[r²SCAN ΔSCF on r²SCAN+rVV10 geometries] α-cristobalite SiO2(101) with 4.9 Q³ silanols/nm², surface O atom (bonded to Si, and to Mg of the adsorbate; 0.3 Å below the adsorbate-free surface's top heavy atom) beside the adsorbed product of the step Mg-O-H* + Hf(NMe2)4 → Mg-O-Hf(NMe2)3* + HNMe2 (earlier: MgCp2 binds at O-H and loses Cp as CpH, then H2O replaces the grafted group's Cp with OH, releasing CpH), adsorbed at a surface density of 0.61 × 10¹⁴ per cm² (remark: its lab check passed, but had no case like this; the product may have lower forms): core-level O 1s binding energy (from the vacuum level of the adsorbate-free surface, calibrated to one measured line) = 535.77 eV, core-level O 1s binding-energy shift (relative to the substrate's own line) = -2.20 eV, initial-state part of the O 1s shift (relative to the substrate's own line) = -1.95 eV, final-state (screening) part of the O 1s shift (relative to the substrate's own line) = -0.25 eV